DFT results

Q: What does r2SCAN give for Ag1 Pd2 Pt1 (#123)?
A: The enthalpy of formation is -0.02 eV atom⁻¹.

Q: What does r2SCAN+rVV10 give for Bi2 I1 Li1 O6 (#146)?
A: The enthalpy of formation is -1.08 eV atom⁻¹.

Task: estimate the r2SCAN result for K2 Mn1 Se2 (#72).
Answer: enthalpy of formation -1.30 eV atom⁻¹

Task: estimate the r2SCAN+rVV10 result for Pd1 Rb2 Sb2 (#63) (no spin).
Answer: enthalpy of formation -0.57 eV atom⁻¹

Task: estimate the r2SCAN+rVV10 result for As1 Rb2 S3 (#12).
Answer: enthalpy of formation -0.93 eV atom⁻¹

Task: estimate the r2SCAN+rVV10 result for OsSBr7 (Cm).
Answer: enthalpy of formation -0.12 eV atom⁻¹

Q: What does r2SCAN+rVV10 give for lead magnesium tungstate (#8)?
A: The enthalpy of formation is -2.11 eV atom⁻¹.

Task: estimate the r2SCAN+rVV10 result for Al1 Cl7 Se1 (#143).
Answer: enthalpy of formation -1.07 eV atom⁻¹